Simulation summary

amorphous SiO₂ with 4.1×10¹⁴ OH/cm², reaction CoCp(CO)2 → Co(C5H5)(CO)* + CO (CoCp(CO)2 = dicarbonyl(cyclopentadienyl)cobalt) at a full inhibitor layer of bis(dimethylamino)dimethylsilane (bound by SiMe2(NMe2)2 + H* → SiC4H12N* + C2H7N; 2.1 per nm²), 1.45 nm² cell by r²SCAN+rVV10 (remark: its electronic state is in doubt; one patch of a glass that a learned potential made; the slab has a lower form) => Bader charge of the reacting O atom at the transition state -1.42 e, Bader charge of the reacting Co atom at the transition state 0.80 e, Bader charge of the reacting C atom at the transition state 1.06 e
hydroxyl-covered (-111) face of monoclinic-phase HfO₂ with 2.3 singly coordinated and 2.3 bridging OH species per nm², reaction O-H* + RuO4 → O-RuO3(OH)*, 1.31 nm² cell, gas at 10 Pa by transition-state theory on optB88-vdW//r²SCAN+rVV10 (remark: r2SCAN+rVV10 missed its lab check on sticking probabilities; a lower path may exist; other bonds change too; the reference surface relaxed to a lower form; the surface rearranged as it relaxed) => log10 of the reverse rate constant in s⁻¹ (250 °C) 6.9